At the LDA level, ZrMnRh$_{2}$ (space group P4/mmm, No. 123) (remark: doubtful: it includes the strain energy of another functional's geometry) shows a ΔH$_{f}$ of -0.43 eV/atom.
According to PBEsol, Ba2Rh2Zn (space group R-3m) (+1.6% biaxial strain in the (10-10) plane) (remark: doubtful) has a unit-cell parameter c of 28.72 Å, an average nearest-neighbor distance ⟨d$_{NN}$⟩ of 2.691 Å and a maximum first-shell Rh–neighbour separation r$_{max}$ of 2.870 Å.
At the TASK level, TlGaF6 (space group R-3) (+3% biaxial strain in the (0001) plane) shows an effective mass of electrons of 0.65 m₀.
At the rVV10 level, CCl3F3Pb (space group C2/m) shows a frequency of the lowest Γ-point optical mode (negative values denote imaginary frequencies) of -35.44 1/cm.
According to LDA, ordered AlTeBr$_{0.25}$Cl$_{0.25}$I$_{0.5}$ (space group P1, No. 1) (remark: doubtful: it includes the strain energy of another functional's geometry) has a ΔH$_{f}$ of -0.77 eV/atom.
At the r2SCAN level, Zn$_{7}$S$_{3}$Se$_{4}$ (space group Imm2, No. 44) (+1% biaxial strain in (001), no Poisson relaxation) shows an average nearest-neighbor distance ⟨d$_{NN}$⟩ of 2.394 Å, a shortest Se–neighbor distance in the first coordination shell of 2.442 Å and a maximum first-shell Se–neighbour separation r$_{max}$ of 2.469 Å.
At the WC level, ordered In$_{0.75}$Ga$_{0.25}$Lu (space group P4/mmm, No. 123) shows a DOS within ~0.2 eV of E$_{F}$ of 0.725 states/eV per atom.
According to PBEsol, LiVPtHg (space group F-43m, No. 216) has a compression modulus of 151 GPa.
At the LDA level, MnFe2Ni8 (space group C2/m) shows a calculated E$_{gap}$ of 0.00 eV.
According to PBEsol, Pd$_{5}$Si$_{2}$ (space group C2/c, No. 15) (P = 2 GPa) has a calculated E$_{gap}$ of 0.00 eV.
According to PBEsol, Pd$_{5}$Ag$_{2}$Te (space group I4mm, No. 107) has a lattice parameter a of 6.662 Å and a mass per unit volume of 11.33 g/cc.
At the HSE06+D3(BJ) level, C$_{6}$H$_{16}$O$_{14}$ (space group P-1, No. 2) (under biaxial strain of -1% in the (001) plane) shows a calculated E$_{gap}$ of 6.74 eV.
According to PET-MAD-S 1.6 (machine-learned potential), Sr$_{2}$Au$_{6}$Pb (space group Fm-3m, No. 225) has a v$_{L}$ (polycrystal) of 2.566 km/s, an aggregate shear-wave velocity V$_{S}$ of 0.994 km/s and a Debye temperature Θ$_{D}$ from the average sound velocity of 114.7 K.
According to r2SCAN, Zr$_{6}$PtSe$_{2}$ (space group P-62m, No. 189) has a calculated E$_{gap}$ of 0.00 eV.
According to HSE06, KNa$_{2}$VO$_{4}$ (space group I-42m, No. 121) has a calculated E$_{gap}$ of 5.63 eV.
At the PBEsol level, InAlS$_{3}$ (space group P6$_{3}$/mmc, No. 194) (under biaxial strain of +2% in the (10-10) plane) shows a frequency of the lowest Γ-point optical mode (negative values denote imaginary frequencies) of -93.63 1/cm.